Computed values

DD-RSH-CAM gives Ti-site Pt (PtTi) in anatase titania a nearest-neighbour distance d_NN of Pt (neighbour: O), charge 0 of 1.98 Å, a platinum displacement from the lattice site in the 0 charge state of 0.01 Å, a nearest-neighbour distance d_NN of Pt (neighbour: O), charge -1 of 1.99 Å, a platinum displacement from the lattice site in the -1 charge state of 0.12 Å, a nearest-neighbour distance d_NN of Pt (neighbour: O), charge -2 of 1.94 Å and a platinum displacement from the lattice site in the -2 charge state of 0.83 Å.

HSE predicts that Pt on Zr's site in ZrO2 (space group Pca21) has a nearest-neighbour distance d_NN of Pt (neighbour: O), charge +2 of 1.83 Å, a platinum displacement from the lattice site in the +2 charge state of 0.37 Å, a nearest-neighbour distance d_NN of Pt (neighbour: O), charge +1 of 1.92 Å, a platinum displacement from the lattice site in the +1 charge state of 0.36 Å, a nearest-neighbour distance d_NN of Pt (neighbour: O), charge 0 of 1.98 Å and a platinum displacement from the lattice site in the 0 charge state of 0.36 Å.